1. Cd₂HgZn₂S₅ [Cm], (010) surface, d_slab = 4.0 Å: HSEsol ionization potential 6.55 eV
2. CaWO₄ [I4₁/amd], (100) surface, d_slab = 7.4 Å: HISS ionization potential 9.36 eV
3. Ga2SeS [R3m], sheet, 4 layers: rev-vdW-DF2 (remark: doubtful) ionization potential 5.09 eV
4. Cs2BaCd2Se4 [C2/m], (010) surface, 6.7 Å film: DFT (PBEsol) ionization potential 3.33 eV
5. AgTlO₂ [R3̄m], (112̄0) surface, d_slab = 5.1 Å: MGGAC ionization potential 5.36 eV
6. antifluorite Li₂S [Fm3̄m], (110) surface, d_slab = 4.0 Å: DFT (r2SCAN) ionization potential 5.47 eV
7. CaHOF [Pmn21], (100) surface, 7.0 Å film: r2SCAN+rVV10 ionization potential 6.31 eV
8. KAuO₂ [Cmcm], (100) surface, d_slab = 10.8 Å: WC ionization potential 3.67 eV
9. PbSn₂S₂Se [Cmc2₁], (110) surface, d_slab = 17.0 Å: DFT (r2SCAN) (remark: doubtful: the cells may differ in a second way, such as a distortion that only some of them made, so their differences needn't come from the stated change) ionization potential 4.76 eV
10. Ag₃AsS₄ [Pmn2₁], (100) surface, d_slab = 3.9 Å: hybrid DFT (HSE06) ionization potential 6.10 eV
11. Rb2CaZn2Se4 [C2/m], (010) surface, 8.2 Å film: BEEF-vdW ionization potential 4.43 eV
12. perovskite YVO₃ [Pnma], (001) surface, d_slab = 10.4 Å: hybrid DFT (HSE06) ionization potential 4.49 eV